r2SCAN+rVV10 predicts that P43212 ZnP2(001) on Fm-3m K2Te(111) has a work of separation of 0.48 J/m², a shortest distance across of 2.75 Å and an interface dipole of 2.25 eV.

HSE06 with spin–orbit coupling gives In0.75Al0.25As/AlAs0.4375Sb0.5625 on InP(110) an electron barrier from the first layer into the second of 0.598 eV, a hole barrier from the first layer into the second of -0.099 eV, a calculated first layer's gap of 0.900 eV and a calculated second layer's gap of 1.399 eV.

r2SCAN gives largely disordered TaY on amorphous Al2O3 with 2 O/nm² between them (remark: a learned potential made the glass) a work function of the parted electrode of 3.026 eV and a unrelaxed work of separation of 3.852 J/m².

r2SCAN gives HfSi2 on Si(001), with segregated As an interface energy of 0.99 J/m².

r2SCAN+rVV10 predicts that the C(111) (diamond structure)/Pt3Sn(111) interface has a spacing of 2.10 Å.

r2SCAN+rVV10 predicts that the P-6m2 TaN(10-10)/P42/mnm GeO2(100) interface (remark: this method failed a lab check: work of separation) has a work of separation of 1.28 J/m².

r2SCAN predicts that N in place of Ge or Si at the interface of C49-TiSi2(010) on Si0.5Ge0.5(001) (1.62×10¹⁴ per cm²) (remark: another sort of site lies lower; an idealized interface; this method failed its lab check) has a segregation energy (from the interior of Si0.5Ge0.5) of -2.50 eV, a segregation energy (from the interior of C49-TiSi2) of -2.27 eV, a partition energy (inside C49-TiSi2 less inside Si0.5Ge0.5) of -0.23 eV and a shift of the electron barrier (doped less clean) of -0.02 eV.

r2SCAN+rVV10 with HSE06 band edges predicts that P21/c Ba3As14(001) on Immm LiC(011) has a valence offset (film less substrate) of 0.19 eV and a conduction offset (film less substrate) of -2.70 eV.

r2SCAN with HSE06 band edges gives a HfGa3/4H-SiC(000-1) stack (remark: this method failed its lab check) an electron barrier of 2.02 eV and a hole barrier of 1.12 eV.

r2SCAN predicts that Al_Si at the NiSi2(001)/Si(001) interface (1.69×10¹⁴ per cm²) (remark: the reference site may not be converged; an idealized interface; this method failed its lab check) has a segregation energy (from the interior of Si) of -1.68 eV, a segregation energy (from the interior of NiSi2) of 0.21 eV and a partition energy (inside NiSi2 less inside Si) of -1.89 eV.

r2SCAN with HSE06 band edges gives CaAg on GaN(000-1) (remark: this method failed its lab check) an electron barrier of 0.91 eV and a hole barrier of 2.24 eV.

r2SCAN+rVV10 predicts that the P63/mcm Zr5Al3C(10-10)/Pnma LaAsTe(001) interface (remark: this method failed a lab check: work of separation) has a work of separation of 1.62 J/m².